aqueous [Co(C3H2O4)(H2O)4], octahedral, quartet, ligand bound by 2 carboxyl O; ligand, in any protonation state: malonate
functional: B3LYP-D4/C-PCM with no outer waters
Co–O(carboxyl) distance: 2.046 Å
shortest Co–O(water) distance: 2.146 Å
greatest cobalt–oxygen bond length to an aqua ligand: 2.174 Å

*N(CH3)3 → *CH3N(CH2)CH3 + *H on the Al/Sc-terminated Al3Sc(111) facet
functional: harmonic transition-state theory on optB88-vdW//rev-vdW-DF2
remark: the same calculation in rev-vdW-DF2 missed its lab check on barriers
log10 of the forward rate constant in s⁻¹ at 200 °C: 1.1
log10 of the forward rate constant in s⁻¹ at 300 °C: 3.2
log10 of the forward rate constant in s⁻¹ at 400 °C: 4.7
log10 of the reverse rate coefficient in s⁻¹ per surface site at 300 °C, for unit coverages of the reacting species: 2.5
log10 of the fraction of gas-phase collisions with the surface that lead to reaction at 300 °C: -4.4

ligand exchange [Ca(H2O)9]²⁺ + HO2⁻ ⇄ [Ca(HO2)(H2O)6]⁺ + 3 H2O in aqueous medium, ligand, in any protonation state: peroxide
functional: LC-ωPBE-D3(BJ)/SMD//B3LYP-D4 with no outer waters
remark: the same calculation in ωB97M-V/SMD missed its lab check; the method's mean absolute error on like measurements is 8.8 log units
log10 of the association constant at 25 °C: 11.5

hcp Ru(0001) / C54 TiSi2(001) junction, listed from the bottom up, matched at 3:1 surface cells, strained by up to 1%, close-packed rows parallel, with a the shortest axis and c the longest
functional: DFT-r2SCAN
remark: an idealized interface
interlayer distance, lower Ru to upper TiSi2: 2.05 Å
shortest Ru-Si distance between the lower Ru and the upper TiSi2: 2.36 Å
shortest Ru-Ti distance between the lower Ru and the upper TiSi2: 2.57 Å

monoclinic InGaZnO4 [P2/m], Rh replacing Ga (Rh(Ga)), with its cations ordered, in its lowest form at each charge
functional: DFT-HSE06
remark: not checked against measurements
charge-state +2 relaxation volume, Fermi level pinned to the valence band edge: 8.4 Å³
relaxation volume at charge +2, Fermi level at the bottom of the conduction band: 15.8 Å³
∂E^f/∂ε_biax, (001) plane, tensile ε > 0, q = +2, E_F = VBM: 25 meV/%
strain coefficient of the formation energy for uniaxial stress along [100], tension positive, charge state q = +2, E_F = VBM: -14 meV/%

*MoO2Br2 → *MoO2Br + *Br on Mo(110) predosed with zinc to 14.3 atoms nm⁻², 1.12 nm² cell
functional: r2SCAN+rVV10//rev-vdW-DF2
remark: the same calculation in rev-vdW-DF2 missed its lab check on clean surfaces' barriers; the barrier may be far too high, as the path may not begin at the reactant's lowest pose; DFT didn't follow the whole path; it binds differently on the clean surface
ΔE_a,app (covered − clean), with gas-phase reference states: 4.41 eV

O_i defect in amorphous In-Zn oxide, cation ratio In:Zn = 1:2, at a site where it rests at charge 0 as a peroxide ion, with O bonded to Zn at 1.97 Å, Zn at 2.08 Å, and O bonded to In at 2.13 Å, In at 2.23 Å, Zn at 2.42 Å
functional: HISS
remark: a learned potential made the glass; not checked against measurements, and a related check on crystals missed; a single hole may be bound too weakly; one site in one model
E_CBM - E(0/-1): 0.43 eV
E_CBM - E(-1/-2): 1.06 eV
E(0/-1) - E_VBM: 2.50 eV
E(-1/-2) - E_VBM: 1.88 eV

AlAs, Fe replacing Al (Fe(Al)), neutral, 5 unpaired electrons, 1e20 defects/cm³
functional: HSE06 (partly with r2SCAN force constants) + T-matrix and Boltzmann transport
remark: the same calculation in r2SCAN missed its lab check; leaves out scattering by the defect's spin or reorientation
κ_L (300 K, boundary MFP 20 nm): 7.92 W m⁻¹ K⁻¹
κ_L (300 K, boundary MFP 100 nm): 18.1 W m⁻¹ K⁻¹
κ_L (300 K, boundary MFP 1000 nm): 35.3 W m⁻¹ K⁻¹

cubic NiSi2 [Fm-3m], suspended (111)-oriented film, 1.55 nm in thickness,, 15 atomic layers, both faces Si-terminated and cut 0.78 Å above the next Ni layer
functional: RPBE on rescaled r2SCAN geometries
remark: not checked against measurements
formation energy per atom relative to the parent bulk crystal at 0 K: 0.097 eV atom⁻¹
excess energy normalized by the nominal surface area at 0 K: 0.90 J/m²

clean tungsten (110) surface, (cyclopentadienyl)tris(dimethylamido)hafnium adsorbed on a full inhibitor layer of 1,2,4-triazole (bound by triazole → C2H3N3*; 2.7 per nm²), 1.48 nm² cell, gas at 10 Pa
functional: transition-state theory on r2SCAN+rVV10
remark: not checked against measurements; with estimated vibrations
log10(equilibrium coverage) of the molecularly adsorbed species at 250 °C, as a fraction of sites and with reactions neglected: -4.5

the aqueous cleavage of the Si-H bond of SiHF2-H by OH⁻, 3 further explicit waters, etchant at 1 mol/L, associative path
functional: DLPNO-CCSD(T)/CBS//B3LYP-D4 plus ωB97M-V/SMD solvation
remark: this method missed its lab check
free energy of the pre-reaction complex with respect to the isolated reactants at 25 °C: 32.1 kJ mol⁻¹
Gibbs energy change from the separated reactants to the first intermediate (adduct) at 25 °C: -56.9 kJ mol⁻¹
free energy of the second transition state (Si–H bond breaking) relative to the isolated reactants at 25 °C: 27.8 kJ mol⁻¹
free energy of intermediate 2, with the bond cleaved and a new group on the centre, relative to the isolated reactants at 25 °C: 21.8 kJ mol⁻¹
relative free energy of the product complex (PC) at 25 °C, with the sum of the isolated reactants set to zero: -149.4 kJ mol⁻¹

the reaction SiBrCl* → SiBr* + Cl* on Si-terminated hexagonal MoSi2(10-11)
functional: rev-vdW-DF2
remark: this method missed its lab check
E_a from the adsorbed reactant: 0.22 eV

4H-SiC, N–N defect pair (N(i)–N(C)), 4H polytype, charge 0, Cs symmetry, local vibrational mode: the 4th highest of 5, in a phonon gap
functional: DFT-r2SCAN
remark: its lab check passed, but had no case like this
harmonic frequency: 669 cm-1
harmonic LVM frequency (defect nitrogen pair as ¹⁵N¹⁵N instead of ¹⁴N¹⁴N): 663 cm-1

fluorinated monoclinic HfO2(-111), with 18.3 F per nm², ligand transfer F* + TiCl4 → Cl* + TiFCl3, which hands Cl to a top Hf atom (originally bonded to 5 F and 3 O; already with 1 Cl in place of as many F), 1.31 nm² cell
functional: rev-vdW-DF2//r2SCAN+rVV10
remark: not checked against measurements; the starting surface has a lower form; the surface is metastable, as it has a lower form
binding energy of the reactant on the surface before reaction (negative if bound): -0.22 eV
reaction energy before product desorption, relative to the separated reactants: 0.10 eV

gas-phase reaction Ru2Cl8 → 2 RuCl4
functional: optB88-vdW//PBE0-D3(BJ)
remark: not checked against measurements; a ground state's spin is unsure
reaction enthalpy for dissociation at 298 K: 81.8 kJ mol⁻¹

F⁻ formation from gaseous POF by electron-induced ion-pair dissociation, leaving PO⁺
functional: CCSD(T)//ωB97X-D3(BJ)
remark: not checked against measurements
0 K thermochemical threshold energy: 10.60 eV

bare Si(100), with buckled dimers (p(2×2)) versus amorphous Si3N4 with 4.3 NH2 and 4.3 NH per nm², initial uptake of GeCl4 with no inhibitor, precursor at 10 Pa
functional: transition-state theory on rev-vdW-DF2//r2SCAN+rVV10 (no better than guessing on published processes)
remark: this method missed its lab check on sticking probabilities; first steps on ideal surfaces, not a film's selectivity; one patch of a glass that a learned potential made; the slab has a lower form; this approach missed its lab check on selectivity; uptake on bare Si may be too low
log10 of the ratio of the uptake rate on bare Si to that on Si3N4 at 400 °C: 2.0
log10 of the ratio of the uptake rate on bare Si to that on Si3N4 at 500 °C: 1.9
log10 of the ratio of the uptake rate on bare Si to that on Si3N4 at 600 °C: 1.9

an isolated pair of neutral V and Ga atoms, lowest electronic state found, head-on collision, by centre-of-mass energy
functional: scalar-relativistic CCSD(T)
remark: not checked against measurements; less sure, as one determinant describes the pair poorly
distance of closest approach r_0 at E = 10 eV: 1.524 Å

initial complex formed between CoCl2 and HCl in the gas phase before the oxidative-addition step that yields CoHCl3, quartet
functional: PW6B95-D3(BJ)//ωB97X-D3(BJ)
remark: not checked against measurements
ΔH_298 with respect to the isolated reactants: -33.4 kJ mol⁻¹

amorphous Ga-Zn oxide (Ga:Zn = 1:1), Zn atom (bonded to 5 O; 2.84 Å from the defect) at interstitial H (charge +1; as a hydroxyl; nearest metals Ga at 2.3 Å, Zn at 2.3 Å, Ga at 2.4 Å, Ga at 2.6 Å and Zn at 2.8 Å)
functional: HSE06 on r2SCAN geometries
remark: such values missed their lab check; a learned potential made the glass
⁶⁷Zn NMR quadrupolar coupling parameter C_Q: 23.0 MHz

gaseous ScCl2(SH), name: dichloro(sulfanyl)scandium
functional: ωB97M-V//ωB97X-D3(BJ)
cation relaxation energy (E_relaxed − E_neutral geometry): -0.63 eV
energy of the optimised anion relative to the vertically formed anion: -0.27 eV

dehydrated a-SiO2 (strained, exposed Si sites, 1.4 free OH nm⁻²), Hf atom (in HfI4; bonded to 4 I, and to O of the surface) of reacted HfI4 (inserted into a surface Si-O bond), coverage 0.69 per nm²
functional: HSE06 ΔSCF on r2SCAN+rVV10 geometries
remark: not checked against measurements; one small patch, and a learned potential made the glass; the surface is metastable, as it has a lower form; other products may be lower; less sure for a transition metal in a compound
E_B(Hf 4f7/2) − E_B(Hf 4f7/2 of Hf bonded to 4 I in gas-phase HfI4): -0.56 eV

gaseous Si(CF3)F2, name: difluoro(trifluoromethyl)silicon
functional: ωB97M-V//ωB97X-D3(BJ)
proportion of Si 3p character in the vertically ionised molecular orbital: 40 %
proportion of Si 3s character in the vertically ionised molecular orbital: 25 %
proportion of F 2p character in the vertically ionised molecular orbital: 20 %
proportion of C 2p character in the vertically ionised molecular orbital: 5 %
fraction of the vertically ionized orbital outside the occupied free-atom shells: 7 %
root-mean-square (RMS) radius of the orbital from which the electron is removed in vertical ionization: 1.6 Å

amorphous In-Ga-O with In:Ga = 1:2, O atom (neighbours Ga at 1.88 Å (which has 4 O), Ga at 2.08 Å (5 O), In at 2.22 Å (5 O), In at 2.35 Å (6 O); 2.41 Å from the defect) at an O vacancy (charge +1; the missing O was bonded to 1 In and 2 Ga; nearest metals Ga at 1.5 Å, Ga at 1.9 Å, In at 2.4 Å, Ga at 3.5 Å and Ga at 3.5 Å)
functional: LAK on r2SCAN geometries
remark: a learned potential made the glass; this form is never the stable one in HSE06
s contribution to the local spin moment in the PAW sphere: 0.005 electrons
p-orbital spin population in the atom's PAW sphere: 0.069 electrons

bare Cu(111), reaction C4H9S* → C4H8 + SH* at a full inhibitor layer of butanethiol (bound by BuSH → C4H9S* + ½ H2; 6.1 per nm²), 1.48 nm² cell
functional: transition-state theory on r2SCAN+rVV10
remark: this method missed its lab check on layers' densities and losses; a higher saddle may lie on the way; its electronic state is in doubt; with estimated vibrations
log10 of the net rate per site in s⁻¹ at 150 °C, ignoring competing reactions: -10.6
log10 of the net rate per site in s⁻¹ at 250 °C, ignoring competing reactions: -6.1
log10 of the net rate per site in s⁻¹ at 350 °C, ignoring competing reactions: -3.0
log10 of the net rate per site in s⁻¹ at 450 °C, ignoring competing reactions: -0.8

yttrium- and tantalum-doped TiO2 anatase (1 Y and 1 Ta in place of titanium in 8 formula units), lowest arrangement found, stress-free, space group P1, the ideal anatase cell's axes a ≤ b, single domain at 0 K and fixed strain
functional: DFT (LDA)
remark: the same calculation in r2SCAN+rVV10 missed its lab check; the cell is polar, so this may be a frozen ferroelectric's response
dielectric constant along a between fields of ±1 MV/cm: 48.9
P(1 MV/cm) − P(0) along a in the stiffer sense: 4.13 μC cm⁻²
energy-storage density W at E = 1 MV/cm (E ∥ a, stiffer sense): 2.04 J/cm³
induced dipole moment per unit volume along a at 1 MV/cm (softer bias polarity): 4.36 μC cm⁻²
capacitive energy density at an a-axis electric field of 1 MV/cm with the softer polarity: 2.19 J/cm³

bare NiSi(010), in the setting Pnma, whose b is the shortest axis, surface Ni atom (bonded to 4 Si, and to Cl of the adsorbate; 0.3 Å above the adsorbate-free surface's top heavy atom) beside intact adsorbed HfCl4, coverage 0.89 per nm²
functional: r2SCAN ΔSCF on r2SCAN+rVV10 geometries
remark: its lab check passed, but had no case like this; the thin slab distorts; the surface is metastable, as it has a lower form; its calibration, in a metal, may not carry over
Fermi-referenced Ni 2p3/2 XPS binding energy calibrated to a single measured peak: 852.90 eV

O⁻ formation from gaseous HfO2 by electron-induced ion-pair dissociation, leaving HfO⁺
functional: CCSD(T)//ωB97X-D3(BJ)
remark: not checked against measurements
0 K thermochemical threshold energy: 11.78 eV

tetragonal Ru2Al3 [I4/mmm], off-center N on the Al site, the 4e Al site
functional: PBEsol + defect scattering theory
remark: not checked against measurements
direction-averaged residual resistivity per atomic percent in the dilute limit: 22.3 μΩ cm per at.%

unsupported ultrathin film of rutile-phase SnO2 (P42/mnm) consisting of 6 cation planes parallel to (100), at -2% biaxial strain, bare
functional: PBEsol on r2SCAN+rVV10 geometries
remark: not checked against measurements
surface energy (mean of both faces, relative to the equally strained crystal): 1.23 J/m²
energy relative to the bulk rutile (P42/mnm) phase without strain: 406.5 meV per cation
energy of the equally strained crystal that it was cut from relative to the bulk rutile (P42/mnm) phase without strain: 32.7 meV per cation
abs(E_vac(top face) − E_vac(bottom face)): 0.00 eV

(43-74) twin in hexagonal close-packed ruthenium
functional: DFT-PBEsol
remark: not checked against measurements; a lower structure may exist; may depend on the cell's size
W_sep (work of separation): 5.48 J/m²

Si, In–B defect pair (In(Si)–B(Si)), net spin 1 μB at charge -1 and 0 μB at charge -2
functional: DFT-HSE06
remark: the pair isn't bound at some charges; such barriers missed their lab check, and real ones can be far lower
classical electron-capture energy barrier from the crossing of the configuration-coordinate curves, initial charge -1: 0.15 eV
electron capture barrier from Marcus theory (initial charge state -1): 0.21 eV
Marcus hole-capture barrier, q = -2: 0.35 eV